DFT results

VPt2SSe5 in No. 8, two-dimensional (2D) nanosheet, layer count 1 by r2SCAN meta-GGA -> net spin moment 0.11 μB per atom
calcium vanadium nitride Ca3VN3 in No. 63, cobalt substituting for vanadium (Co(V)), 1/4 substitution by HISS -> calculated largest spacing between adjacent energy levels near the Fermi level 1.541 eV, calculated ε(lowest unoccupied) − ε(highest occupied) 1.541 eV, total spin magnetic moment of the cell 2 μ_B, maximum local spin moment 1.841 μ_B
TaMoSSe3 in No. 156, phosphorus substituting for sulfur (P(S)) (next to 3 Mo), 1/6 substitution by HSE06+D3(BJ) -> substitutional energy 1.87 eV
SbFeO2F2 in No. 15, arsenic substituting for oxygen (As(O)), 1/12 substitution by DFT (PBEsol) (remark: doubtful: the moment doesn't fit the electron count, so bands are partly filled on this k-mesh) -> total spin magnetic moment of the cell 0.634 μ_B, maximum local spin moment 3.758 μ_B
Ti3TaCu2 in P4/mmm by DFT (PBEsol) -> Hill-averaged Poisson ratio 0.393, polycrystalline P-wave velocity 4.766 km s⁻¹, polycrystalline shear wave velocity 2.001 km s⁻¹, θD from the mean sound velocity 273.4 K
YPt5As in P4/mmm, P substituting for As, 1 in 4 by DFT (PBEsol) -> DOS near EF (about ±0.4 eV) 0.255 states/eV per atom
Hf2CoAu intermetallic in No. 11, (100) face, d_slab = 10.0 Å by HSE06 hybrid DFT -> DOS near EF (about ±0.2 eV) 0.659 states/eV per atom
Mg2Ir5B2As in No. 127 by r²SCAN+SOC -> DOS near EF (about ±0.4 eV) 0.247 states/eV per atom
Bi2InS4Cl in C2/m by r2SCAN meta-GGA -> mean atomic volume 24.2 Å^3/atom
Ti4FeRh intermetallic in No. 123 by r2SCAN meta-GGA -> DOS near EF (about ±0.2 eV) 0.764 states/eV per atom
L12 Fe3Ga in Pm-3m, Ru substituting for Ga, 1 in 8 by r2SCAN meta-GGA -> DOS near EF (about ±0.4 eV) 0.612 states/eV per atom, near-EF spin polarization -40.41 %, total spin magnetic moment of the cell 61.27 μ_B, maximum local spin moment 2.705 μ_B
CaAg2Sn intermetallic in No. 59 by HSE06 hybrid DFT -> calculated band gap Eg 0.00 eV